AM05 run on YAlSe3 in R-3c (remark: doubtful: it includes the strain energy of another functional's geometry) finished: enthalpy of formation = -1.2 eV/atom
PBE+U run on BiWVO6 in C2/m finished: enthalpy of formation = -2.1 eV/atom
r2SCAN+rVV10 run on Mo3SnSe8 in P-6m2 finished: enthalpy of formation = -0.5 eV/atom
DFT (PBE) run on CdZn3S4 in P3m1 finished: enthalpy of formation = -0.7 eV/atom
rev-vdW-DF2 run on WReSe4 in P-6m2 finished: enthalpy of formation = -0.3 eV/atom
DFT (PBE) run on LaMnFe in Imma finished: enthalpy of formation = 0.2 eV/atom
PET-OMAD-S (machine-learned potential) run on Cd3GeS4 in R3m finished: enthalpy of formation = -0.5 eV/atom
PBE+D3(BJ)+SOC run on InAlGa2As2Bi2 in Pm (remark: doubtful: it includes the strain energy of another functional's geometry) finished: enthalpy of formation = 0.0 eV/atom
PBE+D3(BJ) run on Nb2SSe3 in P3m1 finished: enthalpy of formation = -0.9 eV/atom
PW91 run on Au5Cu3Sn8 in P-3m1 (remark: doubtful: it includes the strain energy of another functional's geometry) finished: enthalpy of formation = -0.1 eV/atom
SevenNet-0 (machine-learned potential) run on WMn3Co4P4 in Pm finished: enthalpy of formation = -0.6 eV/atom
PBE+D3(BJ) run on Au2ClI in Amm2 finished: enthalpy of formation = -0.1 eV/atom